Computed values

With r2SCAN, we obtain for HoCuPb in P63mc (remark: 4f moments left out) a net magnetization of 0.0 μB per atom.
With r2SCAN+rVV10, we obtain for Y₃H₅Se in P4/nmm, no. 129 a net magnetization of 0.0 μB per atom.
Calculations on ScAg₄ in I4/m, no. 87 with r2SCAN+rVV10 yield a net magnetization of 0.0 μB per atom.
With r2SCAN, we obtain for Ba₄Ca₂Al₉ in R3m, no. 160 a net magnetization of 0.0 μB per atom.